We ran r2SCAN meta-GGA on Sc6NiGa3 [P21/m] and found that its N(EF) is 0.68 per eV per atom.
We ran r²SCAN+rVV10 on AuGe2Se2 [C2/m] and found that its N(EF) is 0.23 per eV per atom.
When Ba2Pd6InSn [C2/m] is calculated with r2SCAN meta-GGA, the N(EF) is 0.35 per eV per atom.
When ScNi4Sb [F-43m] is calculated with r2SCAN meta-GGA, the N(EF) is 0.56 per eV per atom.
We ran r2SCAN meta-GGA on B2 MnHg and found that its N(EF) is 0.46 per eV per atom.
We ran r2SCAN meta-GGA on BaPd3In5 [Cmcm] and found that its N(EF) is 0.42 per eV per atom.
When Na2MnCrTe4 [P2/m] is calculated with r²SCAN+rVV10, the N(EF) is 0.27 per eV per atom.
We ran r2SCAN meta-GGA on Zr2FeGe2 [P4/mbm] and found that its N(EF) is 0.32 per eV per atom.